{"compound": "surface step CH3C(C)C(C)CH2* + O* → CH2C(C)C(C)CH2* + OH* on the (0001) face of ruthenium", "method": "rev-vdW-DF2", "breaking C-H bond distance at the TS [angstrom]": 1.44, "d(H–O) at the transition state for the incipient bond [angstrom]": 1.19, "ν_imag of the transition state (magnitude, slab frozen) [cm-1]": 1264, "Bader charge on the adsorbate in the transition state (net) [e]": -1.66, "ΔE_ZPE‡ for the forward reaction [eV]": -0.14}